Simulation summary

| Compound | Space group | Method | Remark | Result |
|---|---|---|---|---|
| FePt3Pd3 | Cm | DFT-PBEsol | - | mass per unit volume 15.80 g/cm³; mean nearest-neighbour (NN) spacing 2.680 Å; lattice parameter a 9.084 Å; b 2.725 Å; c lattice constant 8.191 Å; conventional unit cell angle β 95.57 deg |
| Ag1 Au1 Ta6 | Pm3̄ | DFT-PBEsol | - | DOS near EF (about ±0.2 eV) 1.482 states/eV per atom |
| Ag2 F5 O1 Sb1 | Imm2 | SevenNet-0+D3(BJ) (machine-learned potential) | without LO-TO splitting | highest phonon wavenumber at q = 0 (without LO–TO splitting) 673 cm-1 |
| Ba1 Co1 Cu1 Lu1 O5 | P4mm | DFT (LDA) | doubtful | average volume per atom 11 Å³ per atom |